First-principles data

Within r²SCAN, double perovskite GdO$_{6}$SbSr$_{2}$ is found to have a Sr root mean square displacement (1D RMSD) at 298 K of 0.087 Å, a Gd root mean square displacement (1D RMSD) at 298 K of 0.063 Å, a Sb root mean square displacement (1D RMSD) at 298 K of 0.053 Å and an O root mean square displacement (1D RMSD) at 298 K of 0.091 Å.